Task: estimate the B3LYP-D4/C-PCM with no outer waters result for aqueous [NbO(C2H6O7P2)(OH)(H2O)2] (distorted octahedral, singlet, ligand bound by 2 phosphoryl O, protonated at alcohol O and phosphoryl O ×2; ligand, in any protonation state: 1-hydroxyethane-1,1-diphosphonate).
Answer: shortest bond length from Nb to the ligand's phosphoryl O 2.001 Å, longest bond length from Nb to the ligand's phosphoryl O 2.080 Å, Nb–oxo bond length 1.723 angstrom, Nb–OH distance 1.918 angstrom, shortest Nb–O(water) distance 2.198 angstrom and Nb–H2O bond length (max) 2.402 angstrom